1. ilmenite TiNiO3 (R-3), [1-100] axis strained by +4.5%, remaining dimensions unchanged: r2SCAN0 (remark: not the ground state) largest spin moment on one atom 1.778 μB; vs observed: unstrained TiNiO3 (ilmenite, R-3): ordered moment 2.25 μB (for Ni)
2. CsLiMnTe2 (cesium lithium manganese telluride) (I-4m2), +1.6% equibiaxial strain in (001): LDA+U+SOC (remark: not the ground state) largest spin moment on one atom 4.529 μB, largest orbital moment on one atom, in size 0.018 μB
3. VSe2 (vanadium selenide) (R-3m): HSE06+D3(BJ) largest spin moment on one atom 1.391 μB
4. MgFeF6 (magnesium iron fluoride) (R-3), +0.8% equibiaxial strain in (0001): DFT (r2SCAN) largest spin moment on one atom 3.391 μB